{"compound": "(001)-oriented InTaO₄ surface", "space_group": "C2/m", "system": "13.2 Å thin film", "method": "vdW-DF-cx", "EA [eV]": 5.99}
{"compound": "HfSnPtS₆", "space_group": "P312", "system": "nanosheet, 1-layer-thick film", "method": "rVV10", "EA [eV]": 5.22}
{"compound": "(010)-oriented ordered Sr₀.₅Ca₁.₅Ge surface", "space_group": "Pmc2₁", "system": "9.0 Å thin film", "method": "r²SCAN+D3(BJ)-ATM", "EA [eV]": 2.10}
{"compound": "(11-20)-oriented BaCaAu₂As₂ surface", "space_group": "P-3m1", "system": "11.1 Å thin film", "method": "HSEsol+SOC", "EA [eV]": 3.60}